Computed values

PBEsol on HSE06 geometries predicts that the complex formed by a substitutional germanium impurity at the gallium site and a substitutional zinc impurity at the gallium site in beta-Ga₂O₃ (charge +1, spin 1/2, on the Ga site with 4 O at a mean 1.84 Å and the Ga site with 4 O at a mean 1.84 Å, about C1 symmetry, nucleus: Ga with 6 O at 1.93 to 2.07 Å, 2.03 Å from the atom with the most spin) (remark: the sign means little, as η is near 1) has a ⁶⁹Ga quadrupole coupling constant of 10.5 MHz. DFT-HSE06 predicts that the complex formed by a substitutional manganese impurity at the gallium site and a gallium monovacancy in wurtzite GaN (P6₃mc) (charge -2, spin 3/2, about Cs symmetry, nucleus: Ga with 4 N at 1.85 to 1.98 Å, 3.17 Å from the atom with the most spin, mean of 2 alike) (remark: may be spin-contaminated) has a ⁶⁹Ga quadrupole coupling constant of -31.8 MHz, an EFG asymmetry (Vxx − Vyy)/Vzz of 0.04, a ∫(ρ↑ − ρ↓) dV over the atom's Voronoi cell of 0.010 electrons, an integrated s spin density inside the atomic PAW sphere of 0.004 electrons, a p contribution to the site's PAW-sphere spin magnetisation of 0.006 electrons and a Nd↑ − Nd↓ in the atom's PAW sphere of 0.001 electrons.